Calculated properties

Crystal  Symmetry  Case  Functional  Remark  Result  measured
ZnAl2SiN4  I-42m  -  PBEsol  -  volume 10 Å^3/atom  -
Ga6InSb3As4  R3m  -  SevenNet-l3i5 (machine-learned potential)  -  elastic tensor component C44 19.28 GPa; ν (Hill average) 0.297; Vickers hardness predicted by an empirical model 3.228 GPa; polycrystalline longitudinal sound velocity 3.751 km/s; vt (polycrystal) 2.016 km/s; elastic Debye temperature θD 223.3 K  -
Bi2GaIn  Amm2  -  PBEsol  -  calculated VBM–CBM gap 0.0 eV  -
Mo6Nb5Ta  Immm  +1.5% biaxial strain in the (100) plane  SevenNet-0 (machine-learned potential)  -  volume 17 Å^3/atom  -
InFe6Sb  P4/mmm  +2.4% biaxial strain in the (001) plane  PBEsol  -  strain energy 5.643 meV atom⁻¹; average in-plane normal stress (+ tensile, − compressive) 2.396 GPa  -
GaScCl6  C2  -  r²SCAN+D3(BJ)  -  volume 24 Å^3/atom  -
C10H18Br2N4S2Sn  P-1  at 2 GPa  PET-OMat-S+D3(BJ) (machine-learned potential)  without LO-TO splitting  highest phonon wavenumber at q = 0 (without LO–TO splitting) 3275 cm^-1  -
Cd2SnSiAs4  Ama2  -  r²SCAN  -  ΔE relative to the I-4 configuration 39.13 meV atom⁻¹  -
Hg2MgS3  P-3m1  -  SCAN+rVV10  doubtful: the average over energy may be far from the value at the Fermi level itself, and can even change the other way  density of states within about 0.2 eV of the Fermi energy 0.299 states/eV per atom  -
Co4AsP3S4  Cm  -  HSE06  doubtful  calculated VBM–CBM gap 1.0 eV  -
Ta3B2  P4/mbm  -3% biaxial strain in the (110) plane  r²SCAN  -  unit-cell parameter a 6.160 Å; cell parameter along the c axis 3.194 Å; ρ_calc 15.49 g/cm^3; average nearest-neighbor distance ⟨dNN⟩ 2.214 Å; shortest B–X distance (X in the first shell) 1.837 Å; maximum distance from B to its first-shell neighbors 1.938 Å  unstrained Ta3B2 (tetragonal, P4/mbm): density = 14.92 g/cm³ (theoretical density from lattice); unstrained Ta3B2 (tetragonal, U3Si2 type, P4/mbm): a = 6.184, c = 3.286 Å
TlCr  Fd-3m  -  r²SCAN+SOC  -  density of states within about 0.2 eV of the Fermi energy 0.487 states/eV per atom; largest local spin magnetic moment μ_spin 4.126 Bohr magnetons; maximum magnitude of the site-projected orbital moment 0.020 Bohr magnetons  -
VHf2Se4Te2  C2/m  at 6 GPa  r²SCAN+D3(BJ)  -  unit-cell parameter a 13.61 Å; b-axis length 3.597 Å; cell parameter along the c axis 8.566 Å; ρ_calc 8.046 g/cm^3; average nearest-neighbor distance ⟨dNN⟩ 2.611 Å; shortest Se–X distance (X in the first shell) 2.530 Å  -
Lu5Se4O  I4/mmm  -  r²SCAN+D3(BJ)  -  volume 20 Å^3/atom  -
Ag2Mn2AsS6  C2/m  spins alternating (100) planes  HSE06  doubtful: the run may have ended in a false, metastable or unconverged electronic or spin state  largest local spin magnetic moment μ_spin 2.464 Bohr magnetons  -
AgNiPt4  P4/mmm  no spin  BEEF-vdW  -  calculated VBM–CBM gap 0.0 eV  -
GaBN2  P3m1  +2% biaxial strain in the (0001) plane, other dimensions held  DSH  -  calculated Eg^dir 5.094 eV  -
Co2Ni3  Cmmm  on the lattice of Rh3Co2  PBEsol  -  K0 89 GPa  -
CuTa  Cmcm  -  LDA  doubtful: it includes the strain energy of another functional's geometry  ΔEf 0.1 eV atom⁻¹  -
AlGa2InAs4  I-4  -  PBEsol  -  volume 24 Å^3/atom  -
SnNi5  Cmmm  +3% biaxial strain in the (001) plane  r²SCAN-L  doubtful: the average over energy may be far from the value at the Fermi level itself, and can even change the other way  density of states within about 0.2 eV of the Fermi energy 1.412 states/eV per atom  -
Pt6MnLi5  Immm  no spin  HSE06  -  density of states within about 0.4 eV of the Fermi energy 0.287 states/eV per atom  -
HfZn4GeO8  C2/m  -  r²SCAN  -  lowest photon energy hν with α ≥ 10 μm⁻¹ 4.574 eV; optical reflectivity at a wavelength of 589 nm 12.13 %; RI at 589 nm 2.069; extinction coefficient at 589 nm 0.000; RI at 193 nm 2.355; extinction coefficient at 193 nm 0.750  -
Zn4HgS2Se3  R3m  -2.4% biaxial strain in the (10-10) plane  HSE06  -  calculated VBM–CBM gap 1.9 eV  -